Simulation summary

## β-cristobalite silica (space group I-42d), +3% uniaxial deformation along [100], cell otherwise fixed
non-SCC DFTB (tight binding) results
E_strained − E_unstrained: 3.498 meV per atom
uniaxial tensile stress (negative in compression): 2.691 GPa

## Cs2Sn2Cl5I (space group Amm2), +2% (001) biaxial strain, out-of-plane dimension fixed
MACE-MPA-0 (machine-learned potential) results
E_strained − E_unstrained: 4.043 meV per atom
average in-plane stress (σ_xx + σ_yy)/2 (tensile > 0): 0.792 GPa

## tungsten triselenide (space group Im-3), (001) plane strained biaxially by -2%
DFT (PBEsol) results
E_strained − E_unstrained: 12.27 meV per atom
average in-plane stress (σ_xx + σ_yy)/2 (tensile > 0): -4.836 GPa

## Hf2PtSe3STe2 (space group Cm), (001) plane strained biaxially by +3%
rVV10 results
E_strained − E_unstrained: 14.94 meV per atom
average in-plane stress (σ_xx + σ_yy)/2 (tensile > 0): 2.968 GPa